DFT results

formula	space group	system	method	remark	result	expt.
inverse perovskite InLa3O	-	+0.75% strain applied along the [110] axis	HSE	-	density of states N(E) averaged over approximately EF ± 0.2 eV 0.482 states/eV per atom; total energy per atom referenced to zero strain 0.412 meV/atom; axial stress under uniaxial loading (tensile positive) 0.708 GPa	-
InTi5	P-6m2	at 10 GPa	GGA-PBEsol	-	cell volume per atom 16 Å³ per atom	-
In3NP2	P3m1	-	r2SCAN+D3(BJ)+SOC	-	cell volume per atom 22 Å³ per atom	-
CdY3N	Pmmm	-	r²SCAN	-	lowest q = 0 optical phonon frequency ν_opt (minus sign if imaginary) 60.03 1/cm	-
intermetallic TiIr2Al	Fm-3m	with the lattice vectors of TiCo2Al	SOGGA	-	density of states N(E) averaged over approximately EF ± 0.2 eV 1.054 states/eV per atom; Fermi-surface average of vF 2.533 10⁵ m/s	-
Be2PN3	Cmc21	-	PET-OMAD-S (machine-learned potential)	-	cell volume per atom 8 Å³ per atom	-
KLiCdSe2	P3m1	-	TM	doubtful: the cell isn't fully relaxed	electron effective mass m* 0.17 m0	-
AlSiCN	P3m1	external pressure of 8 GPa	DD-PBE0	-	calculated lowest direct band-gap energy E_dir 5.845 eV	-
intermetallic LaTi2Al4	I4/mmm	-	TPSS	-	cell volume per atom 19 Å³ per atom	-
NiO2	P63mc	+0.75% biaxial strain in the (0001) plane	vdW-DF-cx	doubtful: it relaxed to a cell whose proportions differ from the given one's by over 8%	cell volume per atom 10 Å³ per atom	-
cubic tungsten(VI) oxide	-	+2.25% shear, axes [001] and [110]	GLLB-SC	-	calculated lowest direct band-gap energy E_dir 3.058 eV	unstrained WO3 (P21/c): smallest direct gap = 3.5 eV (direct optical gap, photoelectrochemical)
Ba3SrHf4O12 (barium strontium hafnium oxide)	Amm2	biaxially strained by +1.2% in the (001) plane	r²SCAN	-	lowest q = 0 optical phonon frequency ν_opt (minus sign if imaginary) -42.26 1/cm; mean electronic dielectric constant ε∞ 4.264; orientationally averaged refractive index in the long-wavelength limit 2.065	-